With DFT (r2SCAN), we obtain for L12 LuAl3 in Pm-3m a B$_0$ of 89 GPa.
Calculations on Im-3m Ta(110) on R3m GeTe(11-20) with r2SCAN+rVV10 with HSE06 band edges (remark: this method failed a lab check: a barrier's change between two metals on one substrate) yield a Schottky barrier height for electrons of 0.703 eV.
Calculations on Fm-3m TaN(100) on P42/nmc ZrO2(001) with r2SCAN+rVV10 yield a minimum interfacial distance of 2.06 Å and a potential step due to the interface dipole of -1.19 eV.
Calculations on I-42d CuGaSe2(110) on P-4m2 Ga2AsP(100) [zincblende (110)] with r2SCAN+rVV10 yield a work of separation per unit area of 1.56 J m⁻², a minimum interfacial distance of 2.21 Å and a potential step due to the interface dipole of 0.0338 eV.
With DFT (r2SCAN), we obtain for Zr$_2$Ti$_2$Cu$_2$O in I4/mmm a cell volume per atom of 15.5 Å3/atom.
With hybrid DFT (HSE06), we obtain for ordered Ge$_{0.25}$Si$_{0.75}$O$_2$ in C2 a computed minimum direct band gap of 6.84 eV.
Calculations on the CaS(100) [Fm$\bar{3}$m]/Sb$_2$Se$_3$(100) [Pnma] heterojunction with r2SCAN+rVV10 with HSE06 band edges yield a band offset VBM(CaS) − VBM(Sb$_2$Se$_3$) of -0.0905 eV and a band offset CBM(CaS) − CBM(Sb$_2$Se$_3$) of 1.96 eV.
Calculations on the NaBr(100) [Fm$\bar{3}$m]/CuBr(110) [F$\bar{4}$3m] heterojunction with r2SCAN+rVV10 with HSE06 band edges yield a band offset VBM(NaBr) − VBM(CuBr) of -1.68 eV and a band offset CBM(NaBr) − CBM(CuBr) of 1.47 eV.